{"formula": "*MoF6 + *H → *MoF5 + *HF over Mo/N-terminated β-phase Mo2N(001)", "xc": "harmonic transition-state theory on optB88-vdW//rev-vdW-DF2", "remark": "the same calculation in rev-vdW-DF2 missed its lab check on barriers; the saddle has no imaginary mode on a rigid slab; a lower path, on which other bonds change too, may exist; a lower minimum than the products' lies just after the saddle", "lg(k_rev/s⁻¹) at 300 °C, site-normalised, unit coverages": -5.4}
{"formula": "elementary step CH3C(C)C(CH2)(CH3)O* + O* → CH3C(C)C(CH)(CH3)O* + OH* on Ru(0001)", "xc": "r2SCAN+rVV10//rev-vdW-DF2", "remark": "not checked against measurements", "reaction energy for separately adsorbed reactants and products [eV]": 0.73}
{"formula": "a-Al2O3 with a surface OH coverage of 7.2 per nm²", "case": "reaction [C4H10O3P]* + Mo(CO)6 → [C4H10O3P]Mo(CO)5* + CO at a full inhibitor layer of butylphosphonic acid (bound by BuPO3H2 + OH* → PC4H10O3* + H2O; 5.4 per nm²), less one molecule per cell,, 1.11 nm² slab cell, gas phase at 10 Pa", "xc": "transition-state theory on ωB97M-V//r2SCAN+rVV10", "remark": "not checked against measurements; no saddle was found; one patch of a glass that a learned potential made; the products lie above the transition state; the reference layer relaxed to a lower form; the slab has a lower form; with estimated vibrations", "log10 of the reactive sticking coefficient at 250 °C": -14.7}
{"formula": "gaseous AlMeEt⁻", "case": "singlet, anion of: ethyl(methyl)aluminium", "xc": "ωB97X-D3(BJ)", "Hirshfeld charge of the aluminum atom [e]": -0.18, "Hirshfeld (stockholder) charge of the coordinated methyl group [e]": -0.39, "ethyl group Hirshfeld charge q(Et) [e]": -0.43}
{"formula": "the gas-phase dissociative ionization e⁻ + CrO2Br2 → CrO2Br⁺ + Br + 2 e⁻", "xc": "CCSD(T)//ωB97X-D3(BJ)", "remark": "not checked against measurements; some of this molecule's thresholds have a large triples correction; a ground state's spin is unsure", "thermodynamic threshold energy at 0 K [eV]": 12.73}
{"formula": "graphite(0001)", "case": "one impact of a neutral 36 eV Ar atom, incident along the normal, aimed at a point 0.1 Å from the highest C atom, on a line that passes 0.10 Å from C at the top and 1.36 Å from C at the top, slab at 0 K", "xc": "r2SCAN molecular dynamics", "remark": "one trajectory, not a mean", "maximum depth reached by the incident Ar (zero at the highest slab atom, positive into the slab) [angstrom]": -0.46, "minimum over time of the distance from the projectile to the nearest C atom [angstrom]": 1.37, "max. recoil KE of any C slab atom [eV]": 7.69}
{"formula": "clean Si(100)-p(2×2) surface with asymmetric dimers", "case": "surface Si atom (bonded to 3 Si, and to O of the adsorbate; 0.3 Å below the adsorbate-free surface's top heavy atom) beside the adsorbed product of the step MoO2Cl2 → MoO2Cl* + Cl*, surface coverage 0.85 nm⁻²", "xc": "r2SCAN on r2SCAN+rVV10 geometries", "remark": "the product may have lower forms; less sure, as electrons probably drifted into a level that the hole pulls down", "Bader charge on Si in the core-hole state, including the charge of the hole [e]": -0.24}
{"formula": "surface decomposition of SiFI* to SiF* + I* on the Si termination of tetragonal-phase MoSi2(112)", "xc": "harmonic transition-state theory on rev-vdW-DF2", "remark": "this method missed its lab check on barriers; the surface itself rearranges", "lg(k_rev/s⁻¹) at 300 °C, site-normalised, unit coverages": 9.5}
{"formula": "free-standing HfO2 slab (parent phase: tetragonal P42/nmc, orientation: (100), cation layers: 12)", "case": "orientation given in the axes of a 3.6 × 3.6 × 5.2 Å cell, both faces clean", "xc": "r2SCAN+rVV10", "remark": "not checked against measurements; it may have no barrier to the lower form; only metastable", "ECN of cation layer 1 from the higher-vacuum-level face": 5.7, "ECN of cation layer 2 from the higher-vacuum-level face": 6.3, "ECN of cation layer 3 from the higher-vacuum-level face": 7.1, "ECN of cation layer 4 from the higher-vacuum-level face": 6.7, "ECN of cation layer 5 from the higher-vacuum-level face": 6.9, "ECN of cation layer 6 from the higher-vacuum-level face": 6.7}
{"formula": "low-density a-InGaZnO4 model with ρ = 5.24 g·cm⁻³", "case": "O atom (bonded to 2 In and 1 Ga; to 2 In, 1 Ga and 1 Zn without the defect; 3.10 Å from the defect) at an O vacancy (charge +2; the missing O was bonded to 2 Ga and 1 Zn; nearest metals Zn at 1.7 Å, Ga at 2.6 Å, Ga at 2.8 Å, Ga at 3.6 Å and Ga at 3.7 Å)", "xc": "HSE06 on r2SCAN geometries", "remark": "such values missed their lab check; a learned potential made the glass; includes a lasting rearrangement of the glass", "¹⁷O NMR quadrupolar coupling parameter C_Q [MHz]": 5.41}
{"formula": "reaction TiOBr(g) + e⁻ → TiBr⁺(g) + O(g) + 2e⁻", "xc": "PBE0-D3(BJ)//ωB97X-D3(BJ)", "remark": "not checked against measurements", "thermodynamic threshold energy at 0 K [eV]": 13.80}
{"formula": "SiO2(101) (α-cristobalite, 4.9 single silanols/nm²)", "case": "band of the C-H stretch of CH bonded to two C and Hf (5 modes per cell) at the reacting site after the step O-Hf(C5H5)(NMe2)2* → O-HfH(C5H5)(NMe2)* + MeN=CH2 (earlier: HfCp(NMe2)3 binds at O-H and loses NMe2 as HNMe2), A_cell = 1.6 nm²", "xc": "DFT-PBEsol", "remark": "not checked against measurements; the product may have lower forms", "out-of-plane IR intensity per cell [km/mol]": 4.3}